DFT results

crystal  space group  system  functional  result
Ag2Cu2AlInGa2Se4Te4  No. 5  biaxially strained by +2% in the (100) plane  r²SCAN  strain-induced change in total energy 5.970 meV/atom; average in-plane stress (tensile positive) 1.801 GPa
FePt3  I4/mmm  +1.5% biaxial strain in the (001) plane, other dimensions held  EAM (force field)  strain-induced change in total energy 11.48 meV/atom; average in-plane stress (tensile positive) 8.584 GPa
Mg2Pb3S3Se2  No. 44  biaxially strained by -1% in the (001) plane  PET-OMAD-S (machine-learned potential)  strain-induced change in total energy 1.561 meV/atom; average in-plane stress (tensile positive) -1.062 GPa
Ga2Al3O8  No. 12  uniaxial ε_[100] = -1.5%, ε⊥ = 0  MACE-MPA-0 (machine-learned potential)  strain-induced change in total energy 1.732 meV/atom; stress along the uniaxial loading direction (positive for tension) -3.719 GPa